* non-crystalline InGaZnO₄, Ga atom (with a share of the trapped electrons; neighbours O at 1.85, 1.88 and 1.94 Å; nearest metal In at 2.69 Å; 3.0 Å from the defect) at interstitial H (charge -1; as a hydroxyl; nearest metals Ga at 2.4 Å, Zn at 2.7 Å, In at 2.7 Å, Ga at 2.9 Å and Ga at 3.0 Å): HSE06 on r2SCAN geometries (remark: such values missed their lab check; a learned potential made the glass; metals trap two of the electrons, and in HSE06 such forms are almost never as stable as charge +1; includes a lasting rearrangement of the glass) C_Q (e²qQ/h) of ⁷¹Ga 19.9 MHz, quadrupolar asymmetry 0.44
* HfO₂:(Al,F) in the polar Pca2₁ phase, 12.5% cation-site Al and 6.25% anion-site F, stress-free, one quasi-random Hf28Al4O60F4 cell, uniform polarization reversal with oxygen crossing the cation planes, through Pbcm: DFT-PBEsol (remark: the same calculation in r2SCAN+rVV10 missed its lab check; a more distorted form of the stress-free polar phase is lower; real films switch at far lower fields) intrinsic coercive field for forward switching, from the steepest slope of the energy path 15.5 MV/cm, intrinsic coercive field from the maximum slope of the switching path, backward 14.8 MV/cm
* wurtzite gallium nitride [#186], substitutional lithium impurity at the gallium site (LiGa), net spin 2 μB at charge 0 and 1 μB at charge -1: DFT-HSE06 (remark: from an extrapolated curve; such values missed their lab check) reorganisation energy λ for q = 0, starting at the q = -1 equilibrium geometry 0.48 eV, Huang–Rhys factor for lattice relaxation after the charge-state change -1 → 0, evaluated in charge state 0 12
* single C_Si defect 4.4 Å beneath the Si-terminated (111) surface of C54-TiSi₂, axes a < b < c, C relaxes off the site: rev-vdW-DF2 (remark: this method missed its lab check on pure metals; the clean surface is partly reconstructed) ΔE_f(C_Si) vs. CH₄(g) − 2 H₂(g) and solid Si 3.87 eV
* zinc blende gallium arsenide [#216], substitutional rhenium impurity at the gallium site (ReGa), net spin 1 μB at charge +1 and 0 μB at charge 0: HISS (remark: such values missed their lab check) luminescence band width at 0 K for capture of an electron by the defect with charge +1 0.11 eV, emission FWHM at 0 K for hole capture in charge state 0 0.10 eV
* atomic Si adsorbed on Ru(10-15): optB88-vdW//rev-vdW-DF2 (remark: the same calculation in rev-vdW-DF2 missed its lab check) formation energy relative to SiH₄(g) and H₂(g) -2.13 eV
* pristine (100) facet of Cu, ordered monolayer of the thiol C2H6S (R-SH → RS* + ½ H2, R = ethyl), 3.94 molecules per nm², 1 per cell: optB88-vdW on rev-vdW-DF2 geometries (remark: not checked against measurements; without the metal adatoms that real thiolates bind) reaction energy per molecule relative to the uncoated surface and gas-phase molecules (negative = favorable) -1.56 eV
* bulk GaAs (F-43m) in which 1.56% of the gallium sites are occupied by germanium (impurity density 3.4×10²⁰ cm⁻³), periodic array of neutral dopants, at the undoped r2SCAN lattice, no spin-orbit coupling: TASK on r2SCAN geometries (remark: not checked against measurements) E_F − E_C (rigid-band approximation, undoped host at the same electron concentration) 0.539 eV, electronic density of states at E_F from the undoped band structure, rigidly filled with the same number of conduction electrons 2.5e+21 per eV per cm³
* the reaction SiHCl2* → SiHCl* + Cl* on Si-terminated Mo3Si(110): r2SCAN+rVV10//rev-vdW-DF2 (remark: not checked against measurements) energy change of the surface reaction, each species adsorbed on its own -0.05 eV
* interstitial H in amorphous In-Ga-O with an In/Ga atomic ratio of 2/1: DFT-r2SCAN (remark: a learned potential made the glass; not checked against measurements; in r2SCAN it would probably ionise first at some sites) σ of the lowest single-hop E_m over sites (H transfer from metal to metal, charge -1) 0.32 eV
* dissociative electron ionisation of an isolated ReO₂Br molecule giving neutral ReOBr, O⁺ and 2 outgoing electrons: CCSD(T)//ωB97X-D3(BJ) (remark: not checked against measurements; a large triples correction) thermodynamic energy threshold E_thr at 0 K 20.37 eV
* Ag on the Al site at the (101)[010] symmetric tilt grain boundary in θ-CuAl₂, one solute atom per 0.92 nm²: DFT-PBEsol (remark: not checked against measurements; a lower structure of the clean boundary exists) lowest segregation energy, referenced to a substitutional site in bulk CuAl₂ (negative values favour segregation) -0.22 eV
* FeSi-type ruthenium monosilicide [#198], substitutional bromine impurity at the silicon site (BrSi): DFT-r2SCAN d_NN(Br–Ru) at q = +1 2.39 angstrom, displacement of Br from the lattice site in charge state +1 0.09 angstrom, d_NN(Br–Ru) at q = 0 2.39 angstrom, displacement of Br from the lattice site in charge state 0 0.12 angstrom
* cubic Y2O3 [Ia-3], Sr on Y's site, on the 8a site with 6 O neighbours at a mean 2.28 Å, with the pure elements as reservoirs: rev-vdW-DF2 with HSE06 band edges (remark: not checked against measurements) E_form (E_F at midgap) 2.75 eV, energetically most favorable charge state, Fermi level halfway between VBM and CBM -1 e
* polar o-HfO₂ with 3.12% of the cations replaced by Ca and 1.56% of the O sites left vacant as compensation, clamped to the polar phase's (001) plane at +3% biaxial strain, in its own lowest orientation, one quasi-random Hf31CaO63 cell: DFT (LDA) (remark: not checked against measurements) calculated E_g (counting any defect levels) 3.64 eV
* amorphous In-Ga-Zn-O (In:Ga:Zn = 4:2:3), In atom (neighbours O at 2.11, 2.17, 2.19, 2.26 and 2.35 Å; H at 1.83 Å; nearest metal In at 3.03 Å; 1.83 Å from the defect) at an O vacancy holding one H (charge +1; as H on metal; the missing O was bonded to 3 In; nearest metals In at 2.0 Å, In at 2.5 Å, Zn at 2.8 Å, In at 2.9 Å and In at 3.3 Å): DFT-r2SCAN (remark: not checked against measurements; a learned potential made the glass; without the cell's charged background, about 0.2 eV higher per unit of positive charge; with the core hole its sign may differ) initial-state indium 1s core-electron binding energy minus its mean value in the film without defects -0.09 eV, In 1s binding energy shift without final-state effects, relative to the same atom in the absence of the defect 0.34 eV